Calculated properties

Q: What does PBE give for SSe₂Y₂ in P-6m2 (remark: without LO-TO splitting)?
A: The highest phonon wavenumber at q = 0 (without LO–TO splitting) is 364 1/cm.

Task: estimate the PBE result for AsSbSc₂Se₄Te₂ in Pm (remark: doubtful: it includes the strain energy of another functional's geometry).
Answer: enthalpy of mixing ΔH_mix from the R3m end members ScSbSe₂Te and ScAsSe₂Te 0.563 meV atom⁻¹

Q: What does PET-OMat-S (machine-learned potential) give for wurtzite gallium nitride(10-10) surface (t_film = 11.2 Å)?
A: The surface energy σ is 1.59 J/m^2.

Q: What does PBEsol give for Pb₃SSeTe(110) surface in I4mm (t_film = 9.3 Å)?
A: The surface energy σ is 0.24 J/m^2.

Task: estimate the PBEsol result for ε-tantalum nitride(10-10) surface in P-62m (t_film = 7.5 Å).
Answer: work function φ 4.38 eV
As measured, TaN (phase not stated) has a work function of 4.3 eV (film, approximate, gate metal).

Q: What does PBEsol give for the (101) surface of Bi2O2Te in I4/mmm (7.6 Å film)?
A: The surface energy σ is 0.52 J/m^2.

Task: estimate the r2SCAN result for ordered Mg₀.₅Zn₀.₅S₀.₇₅Se₀.₂₅(11-20) surface in P3m1 (t_film = 9.9 Å).
Answer: avg. NN distance rNN 2.349 Å, film thickness (nucleus to nucleus) 8.340 Å and shortest interatomic contact 2.241 Å

Task: estimate the r2SCAN result for a gallium substitutional on germanium (next to 3 Ag and 6 Y) in AgGeY in P31m (1-in-9 replacement).
Answer: N(E) within ~0.4 eV of EF 0.202 states/eV per atom

Task: estimate the LDA result for a sheet of Bi₂Te₃ (bismuth telluride) in R-3m (3 monolayers).
Answer: harmonic mean of the directional hole effective masses 0.519 m0

Q: What does PBEsol give for ordered Na₀.₈Li₀.₂F in R-3m?
A: The a is 3.196 Å and the unit-cell parameter c is 39.41 Å.

Task: estimate the PBEsol result for AlGaN₃Sc(110) surface in I4mm (t_film = 8.6 Å).
Answer: electron affinity (EA) 2.58 eV

Task: estimate the PBE result for R8 germanium in R-3.
Answer: N(E) within ~0.4 eV of EF 0.174 states/eV per atom